DFT results

SrSnZr2O6 (P4/mmm, #123) / LDA / calculated band gap: 2.74 eV